Simulation summary

Calculations on VSn2PtTe8 (P3m1) with r2SCAN+rVV10 (remark: doubtful: it includes the strain energy of another functional's geometry) yield a formation energy of -0.27 eV per atom.
Calculations on V6CrGe (Pm-3) with MS1 (remark: doubtful: it includes the strain energy of another functional's geometry) yield a formation energy of -0.17 eV per atom.
With LDA, we obtain for C₆H₆N₂OS₂ (P2₁) (remark: doubtful: it includes the strain energy of another functional's geometry) a formation energy of -0.17 eV per atom.
With PBEsol, we obtain for intermetallic Ti₃In (P4/mmm) a formation energy of -0.12 eV per atom.
Calculations on Y6PdIn2 (P-62m) with HSE06 (remark: doubtful: it includes the strain energy of another functional's geometry) yield a formation energy of -0.55 eV per atom.
With r²SCAN, we obtain for BaLa₂CdS₅ (barium lanthanum cadmium sulfide) (I4/mcm) a formation energy of -2.10 eV per atom.
With MACE-MPA-0 (machine-learned potential), we obtain for FeCo2Al3 (I4/mmm) (I4/mmm order with 67% unlike pairs) a formation energy of -0.52 eV per atom.
Calculations on Ti2FeNi9 (P4/mmm) with PET-OMat-S (machine-learned potential) yield a formation energy of -0.33 eV per atom.
Calculations on KFeO₃ (potassium iron oxide) (Pm-3m) with RPA@r2SCAN yield a formation energy of -1.22 eV per atom.
Calculations on intermetallic MnPtAl (P6₃/mmc) with HSE06 (remark: doubtful: it includes the strain energy of another functional's geometry) yield a formation energy of -0.90 eV per atom.
With r²SCAN, we obtain for intermetallic MgNbCo₄Ga₂ (P4/mmm) a formation energy of -0.20 eV per atom.
With r²SCAN, we obtain for GeSn₂Se₂Te (Fmm2) (remark: doubtful: it includes the strain energy of another functional's geometry) a formation energy of -0.25 eV per atom.
With optB86b-vdW, we obtain for Ta₅CoSi₂ (tantalum cobalt silicide) (P-4m2) a formation energy of -0.24 eV per atom.
Calculations on Ag₂CdSiSTe₃ (P1) (ordered, space group P1, 50% unlike pairs) with HSE06 yield a formation energy of -0.32 eV per atom.
With HSE06+D3(BJ), we obtain for TiSn2S6 (R-3) a formation energy of -0.86 eV per atom.
With PBEsol, we obtain for Mo₃C₂ (molybdenum carbide) (P4/mbm) a formation energy of 0.18 eV per atom. When Mo3C2 (phase not stated) is measured, the formation enthalpy is -64 kJ/mol, or -0.133 eV/atom.
With PBEsol, we obtain for Ag₂In₂SnSb (silver indium tin antimonide) (R3m) a formation energy of 0.00 eV per atom.
Calculations on FeAg₂CuO₄ (iron silver copper oxide) (P2/m) with r²SCAN (remark: doubtful: it includes the strain energy of another functional's geometry) yield a formation energy of -0.80 eV per atom.
Calculations on CoNiCl6 (R3m) with rev-vdW-DF2 yield a formation energy of -0.69 eV per atom.
Calculations on ordered CaAl₁.₅Ga₂.₅ (Amm2) with optPBE-vdW yield a formation energy of -0.33 eV per atom.
With PET-OMat-S (machine-learned potential), we obtain for intermetallic GaAl₂Bi₃ (P3m1) a formation energy of 0.09 eV per atom.
Calculations on Ti2NbSb (Ama2) with LAK (remark: doubtful: it includes the strain energy of another functional's geometry) yield a formation energy of -0.34 eV per atom.
Calculations on MgLa2MnO6 (R-3) with r2SCAN+rVV10 yield a formation energy of -3.27 eV per atom.
With RPA@r2SCAN, we obtain for intermetallic NbV₃ (P4/nmm) (remark: doubtful: it includes the strain energy of another functional's geometry) a formation energy of 0.05 eV per atom.